With r2SCANh, we obtain for tetragonal HgGaAlSe₄ [No. 82] an ε∞ of 6.62, a lowest zone-center optical phonon frequency of 50 cm^-1 and an ω_max(Γ) with LO–TO splitting of 382 cm^-1.
With r2SCAN, with independent particles, we obtain for rhombohedral LuMoC₂ [No. 166] a 193 nm k value of the film of 2.29, a film refractive index at 193 nm of 1.79 and a thickness needed to block 193 nm light to OD 3 of 47 nm.
Calculations on monoclinic SrMg₃Ga [No. 11] with r2SCAN yield a modulus of rigidity of 24 GPa and an elastic modulus of 58 GPa.
With Boltzmann equation in the hybrid HSE06, we obtain for B8 AlP (remark: without scattering by electrons; metallic, and in good metals electrons carry most of the heat; the lattice part leaves out scattering by electrons, so may be too high) an electronic part of the thermal conductivity (WF law, r2SCAN, 300 K) of 21.00 W/(m·K), a highest-to-lowest directional ratio of lattice thermal conductivity κl at 300 K obtained by solving the BTE with HSE06 of 1.38, a smallest eigenvalue of κ_lat (HSE06, phonon BTE, T = 300 K) of 6.80 W/(m·K) and an orientation-averaged phonon thermal conductivity at 300 K calculated with the HSE06 hybrid functional of 7.7 W/(m·K). In experiments on AlP (zincblende, F-43m), the thermal conductivity is 90 W/(m K) (298 K).
Calculations on tetragonal Mg₄In₂N [No. 141] with r2SCAN+rVV10 yield a volume per atom of 18.0 Å³/atom.
Calculations on tetragonal Cs₂CdSnTe₄ [No. 121] with r2SCAN's bands fitted to HSE06's (with spin-orbit coupling) yield an input bandgap (HSE06+SOC) of 1.32 eV.
Calculations on monoclinic MnF₃ [No. 15] with r2SCAN+U yield a computed min. direct gap of 0.74 eV.
With r2SCAN+rVV10, we obtain for the cubic Sc₂O₃(111) surface an IP of 6.40 eV.
Calculations on tetragonal NbSiO₄ [No. 141] with r2SCAN yield a maximum magnetic moment on an individual atom of 0.54 μB, a Js of 0.00 T and an energy gain of the FM state over the most stable alternative spin configuration of -13 meV per magnetic atom.
With r2SCAN+rVV10, from the optical spectrum, we obtain for Y2In [P63/mmc] a plasma frequency of the Drude term of 1.52 eV.
Calculations on Ni2ZrGe [Pnma] with r2SCAN yield a magnetic moment of 0.00 μB/atom.
With r2SCAN+rVV10, we obtain for monoclinic Ba₂Ag₂Sn [No. 15] a magnetic moment of 0.00 μB/atom.